Simulation summary

Formula	System	Method	Wiberg bond order between the central In and the leaving N	IAO atomic charge at the In centre [e]	Intrinsic atomic orbital (IAO) charge of the departing nitrogen [e]	In-F Wiberg bond order (new bond)
intermediate state in In-N bond cleavage by HF₂⁻(aq) in InN represented by the cluster InCl₂(H₂O)-NHIn(OH)₂(H₂O)	3 further explicit waters, etchant at 1 mol/L, a path on which the metal first binds the new group; at this point: with the bond whole and a new group other than water on the metal	ωB97M-V/SMD//B3LYP-D4	0.40	1.32	-1.00	0.34